Q: What does r²SCAN give for RuAl intermetallic (Pm-3m) (under uniaxial tension along [210], all other stress components relaxed) (remark: past the first instability in r2SCAN)?
A: The ρv² of the slowest elastic wave at 17.5% elongation is 31.7 GPa.

Q: What does r²SCAN give for calcium oxide (CaO) (Fm-3m) (sheared along [1-10] on (110), cell otherwise free to relax) (remark: past the first instability in r2SCAN)?
A: The stiffness of the softest long-wavelength acoustic mode at a shear strain of 14% is 42.8 GPa and the stiffness of the softest long-wavelength acoustic mode at a shear strain of 21% is 16.8 GPa.

Q: What does r²SCAN give for titanium silicide (TiSi2) (P6222) (C40 phase, under uniaxial tensile stress along [0001]) (remark: past the first instability in r2SCAN)?
A: The ρv² of the slowest elastic wave at 12.5% elongation is 55.9 GPa, the ρv² of the slowest elastic wave at 15% elongation is 47.2 GPa and the ρv² of the slowest elastic wave at 17.5% elongation is 23.6 GPa.

Q: What does PBEsol give for Co (P63/mmc) (shear plane (0001), shear direction [1-100], isotropic tension held at 2 GPa, remaining stresses relaxed, with the hydrostatically expanded crystal as the stress and strain reference)?
A: The stiffness of the softest long-wavelength acoustic mode at a shear strain of 8.8% is 27.9 GPa.

Q: What does r²SCAN give for platinum silicide (Pt2Si) (I4/mmm) (sheared along [11-1] on (011), cell otherwise free to relax)?
A: The stiffness of the softest long-wavelength acoustic mode at a shear strain of 5.2% is 5.8 GPa.

Task: estimate the r²SCAN result for zirconium nitride (ZrN) (Fm-3m) (strained along the (100) plane normal, no lateral cell relaxation).
Answer: ρv² of the slowest elastic wave at 6% elongation 105.5 GPa and ρv² of the slowest elastic wave at 9% elongation 90.1 GPa